[PET-OMAD-S (machine-learned potential)] La2Ir4InAs3 in P-4m2, Si substituting for As (8-fold site), 1 in 12: ΔE_sub = -0.37 eV
[hybrid DFT (HSE06)] intermetallic Nb5Tl in Cmmm: formation energy per atom = 0.04 eV/atom
[DFT (PBEsol)] Te(111) in Pm-3m, 10.9 Å thin film: mean density of states in a window of roughly ±0.2 eV centred on E_F = 0.448 states/eV per atom
[PET-OMat-S (machine-learned potential)] Al3Cu2CoZrHf2 in Amm2: modulus of rigidity (Hill average) = 59.98 GPa, Young's modulus (Voigt–Reuss–Hill average) = 155.3 GPa, Poisson's ratio (Hill) = 0.295, v_L (polycrystal) = 5.018 km/s, transverse wave speed c_T in a polycrystalline solid = 2.707 km/s, θ_D^el = 356.1 K
[DFT (r2SCAN)] Cu2CdSiSe4 in Aem2: volume per atom = 22.8 Å³/atom
[PET-OMat-S (machine-learned potential)] Pt2PdSe6 (platinum palladium selenide) in P-31m (remark: doubtful: it includes the strain energy of another functional's geometry): formation energy per atom = -0.36 eV/atom
[DFT (PBEsol)] intermetallic LaYBi in P4/nmm (remark: without LO-TO splitting): highest Γ-point phonon frequency = 168 1/cm
[rev-vdW-DF2] intermetallic SrCa7 in Fm-3m: mean density of states in a window of roughly ±0.4 eV centred on E_F = 1.247 states/eV per atom
[hybrid DFT (HSE06)] Zn3CdS3Se in Amm2, neutral interstitial lithium atom, 32 atoms/cell: calculated largest E_g near the Fermi energy = 2.044 eV, calculated energy gap between occupied and unoccupied states = 0.000 eV
[SCAN+rVV10] AcKSeTe in R3m, neutral actinium on the potassium site, 28 atoms/cell (remark: doubtful): net magnetic moment of the simulation cell (spin only) = 0.274 μB, largest single-site spin moment (m_max) = 0.035 μB
[DFT (r2SCAN)] intermetallic Mg2MnRh3 in P4/mmm, neutral manganese on the rhodium site (8-fold site), 24 atoms/cell: mean density of states in a window of roughly ±0.4 eV centred on E_F = 0.598 states/eV per atom, near-E_F spin polarization = -4.02 %, net magnetic moment of the simulation cell (spin only) = 4.679 μB, largest single-site spin moment (m_max) = 4.249 μB
[hybrid DFT (HSE06)] H3CuZnO3Cl in P21/m, neutral vacant oxygen site (site 1 of 2), 36 atoms/cell: calculated energy gap between occupied and unoccupied states = 2.275 eV, net magnetic moment of the simulation cell (spin only) = 2 μB, largest single-site spin moment (m_max) = 0.761 μB